Computed values

| crystal | space group | system | functional | remark | formation energy [eV] |
|---|---|---|---|---|---|
| Mg2ZrO4 | C2/m, no. 12 | neutral vacancy on the Mg sublattice (V_Mg), 42-atom supercell, referenced to the pure elements | MACE-MPA-0 (machine-learned potential) | - | 6.36 |
| Nb11W5 | Pm-3m, no. 221 | neutral vacancy on the Nb sublattice (V_Nb) (next to 3 Nb and 5 W), 32-atom supercell, W-rich conditions | PBEsol | - | 3.97 |
| NaHgF3 | R3c, no. 161 | neutral Na-on-Hg antisite (Na_Hg), 40-atom supercell, referenced to the pure elements | MACE-MPA-0 (machine-learned potential) | - | -2.40 |
| Rb2CoNi2S4 | Fmmm, no. 69 | neutral Ni-on-Co antisite (Ni_Co), 36-atom supercell, referenced to the pure elements | PBEsol | - | -0.32 |
| Sn2Ge3 | Cm, no. 8 | neutral Sn-on-Ge antisite (Sn_Ge) (site 2 of 6), 30-atom supercell, Sn-rich conditions | PET-OMat-S (machine-learned potential) | - | 0.22 |
| YZrAs | I4/mmm, no. 139 | neutral vacancy on the Zr sublattice (V_Zr), 30-atom supercell, referenced to the pure elements | PET-MAD-S 1.6 (machine-learned potential) | - | 0.91 |
| Pd3S8 | R-3 | neutral Pd interstitial, 33-atom cell, S-rich | PBEsol | - | 0.15 |
| Si6C | R3m | neutral Si vacancy (site 11 of 12), 42-atom cell, Si-rich | MACE-MPA-0 (machine-learned potential) | - | 1.66 |
| Au3InSnBi | R3, no. 146 | neutral In-on-Bi antisite (In_Bi), 24-atom supercell, referenced to the pure elements | LDA | doubtful: it includes the strain energy of another functional's geometry | -0.06 |
| Sr2Au2Ge3 | P21/m, no. 11 | neutral interstitial Au (Au_i), 28-atom supercell, referenced to the pure elements | MACE-MPA-0 (machine-learned potential) | - | 0.72 |
| Y3Ru3Zn8 | C2/m, no. 12 | neutral interstitial Ru (Ru_i), 28-atom supercell, referenced to the pure elements | PET-MAD-S 1.6 (machine-learned potential) | - | 0.45 |
| MgZnSe2 | Cm, no. 8 | neutral Mg-on-Zn antisite (Mg_Zn) (site 3 of 3), 24-atom supercell, referenced to the pure elements | AM05 | doubtful: it includes the strain energy of another functional's geometry | -1.17 |
| CdHg3ZnS5 | Cm, no. 8 | neutral vacancy on the S sublattice (V_S) (site 2 of 5), 30-atom supercell, referenced to the pure elements | PBEsol | - | 1.57 |
| Al3GaN4 | P3m1, no. 156 | neutral vacancy on the N sublattice (V_N) (site 4 of 4), 32-atom supercell, referenced to the pure elements | LDA | doubtful: it includes the strain energy of another functional's geometry | 6.16 |
| HfZrSe3Te | P-3m1, no. 164 | neutral vacancy on the Se sublattice (V_Se) (site 1 of 3), 36-atom supercell, referenced to the pure elements | HSE06+D3(BJ) | doubtful: it includes the strain energy of another functional's geometry | 4.51 |
| Pt4InP | P4/mmm, no. 123 | neutral vacancy on the P sublattice (V_P), 24-atom supercell, referenced to the pure elements | SevenNet-l3i5 (machine-learned potential) | - | 2.37 |
| Zr3Co8Ni | Cm, no. 8 | neutral vacancy on the Co sublattice (V_Co) (site 3 of 4), 36-atom supercell, referenced to the pure elements | PBEsol | doubtful: it relaxed to a cell whose proportions differ from the given one's by over 8% | 2.00 |
| Bi5Sb7 | Cm, no. 8 | neutral vacancy on the Sb sublattice (V_Sb) (site 1 of 5), 36-atom supercell, Bi-rich conditions | HSE06 | doubtful: it includes the strain energy of another functional's geometry | 1.69 |
| Sc2RhZn | Fm-3m, no. 225 | neutral Zn-on-Sc antisite (Zn_Sc), 32-atom supercell, referenced to the pure elements | PET-OMAD-S (machine-learned potential) | - | 0.91 |
| HfTiSe3Te | Pm | neutral Hf vacancy, 24-atom cell, from the pure elements | r2SCAN | doubtful: it includes the strain energy of another functional's geometry | 6.04 |
| Y2SiMoO8 | C2 | neutral Mo-on-Y antisite (site 1 of 2), 24-atom cell, from the pure elements | PBEsol | doubtful: it relaxed to a cell whose proportions differ from the given one's by over 8% | 7.10 |
| IrB3 | P63/mmc, no. 194 | neutral vacancy on the B sublattice (V_B) (6-fold site), 32-atom supercell, Ir-rich conditions | optB88-vdW | doubtful: it includes the strain energy of another functional's geometry | 0.35 |
| Ag3AsSe4 | P-43m, no. 215 | neutral Ag-on-Se antisite (Ag_Se), 32-atom supercell, referenced to the pure elements | r2SCAN+rVV10 | - | 1.06 |
| cubic CsCdCl3 | - | neutral vacancy on the Cs sublattice (V_Cs), 35-atom supercell, referenced to the pure elements | MACE-MPA-0 (machine-learned potential) | - | 4.85 |